Computed values

[HSE06] Pd3Pt5Se8 [P-4]: magnetic moment per atom = 0.0 Bohr magnetons per atom
[r2SCAN] B9C7N8 [R3m]: volumetric mass density = 2.15 g/cc, E_hull (compound itself excluded from the hull) = 62 meV/atom, crystal binding energy relative to isolated atoms = 7.00 eV atom⁻¹, Fermi-level density of states = 0.08 per eV per atom
[r2SCAN+rVV10] tetragonal HfGeTe [P4/nmm]: calculated band gap of the free-standing monolayer = 0.00 eV
[r2SCAN] triclinic Rb4TeO5 [P-1]: formation energy from the elements = -1.5 eV atom⁻¹
[DD-RSH-CAM with spin-orbit coupling] orthorhombic As2Se5 [Fdd2]: calculated smallest vertical gap relative to the band gap E_g, both from DD-RSH-CAM = 0.07 eV
[r2SCAN+rVV10] monoclinic TlGeTe2 [P21/c]: volume = 35 Å³/atom
[r2SCAN] monoclinic AuSbS2 [P21/c]: bulk modulus K = 20 GPa
[r2SCAN+rVV10] rhombohedral InAlAs2 [R3m], (10-11) slab: surface energy per unit area = 1.0 J/m2
[r2SCAN+rVV10] tetragonal NbNOF6 [P42cm], (211) slab: surface energy per unit area = 0.2 J/m2
[Boltzmann equation in PET-OMat, on a structure that the potential relaxed and DFT didn't] tetragonal MgNiO2 [P4/mmm], temperature: 300: average lattice thermal conductivity at 300 K from the Boltzmann transport equation with a machine-learned potential = 31.91 W/m·K, largest principal value of the lattice thermal conductivity tensor at 300 K (machine learning interatomic potential, phonon BTE) = 32.88 W/m·K, lattice thermal conductivity along the least conductive direction at 300 K (BTE, machine-learned potential) = 29.97 W/m·K, ratio of maximum to minimum directional lattice thermal conductivity at 300 K from the Boltzmann transport equation with a machine learning interatomic potential = 1.10, mean phonon thermal conductivity κ_ph at 300 K for isotopically pure material (Boltzmann transport, machine-learned force field) = 33.14 W/m·K, MLIP-predicted mean relative line width of the phonon modes at 300 K from the Peierls-Boltzmann equation = 1.56 %
[r2SCAN] anti-La2O3-type Mg3Sb2, (10-11) slab: surface energy per unit area = 0.6 J/m2
[r2SCAN+rVV10] TiNb2 [P-3m1], (01-11) surface: work function = 4.6 eV
[r2SCAN+rVV10] monoclinic Ca2NiTiO5 [P21/m]: calculated bandgap = 1.2 eV
[r2SCAN+D4, from the optical spectrum] Y2NCl2 [P-3m1]: intraband plasma frequency = 3.42 eV
[HSE06] trigonal ZnPdO3 [P-31c]: calculated smallest valence-to-conduction band separation at the same k-point = 2.54 eV
[a learned potential, harmonic, on a structure that the potential relaxed and DFT didn't] monoclinic CuTiO3 [C2/m]: minimum optical mode frequency at Γ from a machine-learning force field (MLFF, imaginary modes negative) = 129 1/cm, ML-potential frequency of the top Gamma-point phonon excluding the LO shift = 764 1/cm, minimum phonon frequency over cell-doubling q-points with a machine-learned interatomic potential (negative values denote imaginary frequencies) = 54 1/cm, wavenumber of the largest imaginary mode from a machine-learned force field (written as negative, 0 if absent) = 0 1/cm, maximum phonon frequency (machine-learning potential) = 872 1/cm, MLIP-predicted mean phonon wavenumber = 375 1/cm
[r2SCAN] orthorhombic LaTiN2 [Pmmn]: bulk modulus K = 170 GPa
[r2SCAN+U+rVV10] monoclinic MnZrF6·5H2O [C2], (001) slab: ionization potential = 5.8 eV
[r2SCAN] Sr2Pb [Pnma], (210) surface: surface energy per unit area = 0.6 J/m2
[G0W0 from r2SCAN (with r2SCAN's spin-orbit coupling added)] monoclinic ScGa2RhO6 [P21/m]: calculated lowest direct G₀W₀ quasiparticle gap including SOC = 3.34 eV, calculated ΔE_g (direct minus fundamental, SOC-corrected G0W0) = 0.08 eV
[r2SCAN] trigonal CaMgAl4C4 [P-3m1]: volume = 12 Å³/atom
[r2SCAN] hexagonal RhB [P63/mmc]: G = 114 GPa, Young's modulus = 302 GPa
[r2SCAN] orthorhombic Rb2O2 [Immm]: formation energy from the elements = -1.1 eV atom⁻¹; vs measured: formation enthalpy = -472 kJ/mol (298 K)
[r2SCAN] Ta6PtAl [Pm-3], (211) surface: surface energy per unit area = 2.5 J/m2
[r2SCAN] trigonal Mg2ZnN2 [P3m1], (0001) slab (remark: may be polar): surface energy per unit area = 1.0 J/m2
[r2SCAN] HfO2 [Pmn21]: magnetic moment per atom = 0.0 Bohr magnetons per atom
[r2SCAN+rVV10] orthorhombic LiIn3AlP3TeS [Imm2]: bulk modulus K = 55 GPa
[r2SCAN+rVV10] NaGaGeSi2As2 [R3m]: volumetric mass density = 3.99 g/cc, E_hull (compound itself excluded from the hull) = 43 meV/atom, crystal binding energy relative to isolated atoms = 3.68 eV atom⁻¹
[r2SCAN+rVV10] tetragonal LiBTe2 [I-42d]: volumetric mass density = 4.89 g/cc, E_hull (compound itself excluded from the hull) = 176 meV/atom, crystal binding energy relative to isolated atoms = 3.50 eV atom⁻¹
[r2SCAN] TiZnGe [Cmcm]: bulk modulus K = 108 GPa
[a learned potential, harmonic, on a structure that the potential relaxed and DFT didn't] hexagonal YRu3B2 [P6/mmm], element: Y: minimum optical mode frequency at Γ from a machine-learning force field (MLFF, imaginary modes negative) = 30 1/cm, ML-potential frequency of the top Gamma-point phonon excluding the LO shift = 629 1/cm, minimum phonon frequency over cell-doubling q-points with a machine-learned interatomic potential (negative values denote imaginary frequencies) = 45 1/cm, wavenumber of the largest imaginary mode from a machine-learned force field (written as negative, 0 if absent) = 0 1/cm, maximum phonon frequency (machine-learning potential) = 699 1/cm, MLIP-predicted mean phonon wavenumber = 270 1/cm
[r2SCAN] tetragonal ZnGa2GeN4 [I-42m], temperature: 300: c-axis lattice thermal conductivity at 300 K from the Boltzmann transport equation with r2SCAN = 88.56 W/m·K